- orthorhombic Pb₂Cs₂I₃Cl₂Br (Amm2): r2SCAN formation energy from the elements -1.52 eV per atom
- tetragonal AgOsO₄ (I4̄): optB86b-vdW (remark: doubtful: it includes the strain energy of another functional's geometry) formation energy from the elements -0.66 eV per atom
- orthorhombic AlPd₂Sr (Pmmn): PET-OMat-S (machine-learned potential) formation energy from the elements -0.75 eV per atom
- tetragonal ZnTi₂Hf (P4/mmm): PET-MAD-S 1.6 (machine-learned potential) formation energy from the elements -0.06 eV per atom
- tetragonal PdTi₂Zr (P4/mmm): r2SCAN formation energy from the elements -0.29 eV per atom
- monoclinic In₄Se₃S₃ (Cm): r2SCAN+D3(BJ) formation energy from the elements -0.74 eV per atom
- tetragonal BeCdZnMgSe₄ (I4̄): r2SCAN formation energy from the elements -0.98 eV per atom
- tetragonal Hg₃BeTe₄ (I4̄2m): PBEsol formation energy from the elements -0.18 eV per atom
- monoclinic Al₂SSeTe (Cm): LDA (remark: doubtful: it includes the strain energy of another functional's geometry) formation energy from the elements -0.73 eV per atom
- tetragonal Ag₂MgSiSe₄ (I4̄): WC formation energy from the elements -0.48 eV per atom
- tetragonal ZnAgLiGeTe₄ (I4̄): PBEsol formation energy from the elements -0.27 eV per atom
- cubic CoSnGe (F4̄3m): AM05 formation energy from the elements -0.14 eV per atom
- tetragonal Al₃AgCo₂ (P4/mmm): LDA formation energy from the elements -0.48 eV per atom
- YCu3Si2 (Cmmm): SCAN (remark: doubtful: it includes the strain energy of another functional's geometry) formation energy from the elements -0.42 eV per atom
- tetragonal ZnHgTe₂ (I4̄2d): HSE06 formation energy from the elements -0.44 eV per atom
- tetragonal SnAu₂MgTe₄ (I4̄): r2SCAN formation energy from the elements -0.32 eV per atom
- Cs2Li4Br5Cl (I-42m): PET-OMAD-S (machine-learned potential) formation energy from the elements -1.75 eV per atom
- tetragonal HgZr₅ (P4/mmm): r2SCAN formation energy from the elements -0.08 eV per atom
- orthorhombic SnSc₃Te₂ (Immm): PET-OMAD-S (machine-learned potential) formation energy from the elements -1.06 eV per atom
- tetragonal Cd₅S₄Te (I4̄): PBEsol formation energy from the elements -0.58 eV per atom
- KAuC2 (P4/mmm): SCAN (remark: doubtful: it includes the strain energy of another functional's geometry) formation energy from the elements 0.10 eV per atom
- Hf2AuC (R3m): HSE06 formation energy from the elements -0.71 eV per atom
- Cu2ZnGeTe4 (I-4): SCAN+rVV10 formation energy from the elements -0.17 eV per atom
- trigonal CGe₆Si (P3m1): PBEsol formation energy from the elements 0.31 eV per atom